[PBE] tetragonal AgInY in I4mm, no. 107, (110) slab, film thickness 4.9 Å: calculated Eg = 0.0 eV
[LDA] hexagonal BaCuO3 in P63/mmc, no. 194: magnetic moment per atom = 0.0 μ_B/atom
[HSE06] monoclinic Ge5N8Si in Pm, no. 6, neutral Si-on-Ge antisite (site 1 of 5), 42-atom host supercell: calculated largest energy gap near the Fermi level = 3.859 eV, calculated gap between the highest occupied and lowest unoccupied levels = 3.859 eV
[MACE-MPA-0 (machine-learned potential)] hexagonal S4TaW in P-6m2, no. 187, W-site Nb, site fraction 1/4 (remark: doubtful: it includes the strain energy of another functional's geometry): substitutional energy = -0.7 eV